Computed values

* ZnInGaO4 (space group R3m), Fe on Ga's site: DD-RSH-CAM (remark: less sure for a partly filled d or f shell; the host's gap may be too wide; this method missed its lab check) transition level above valence band (+1/0) 1.24 eV, transition level below conduction band (+1/0) 3.23 eV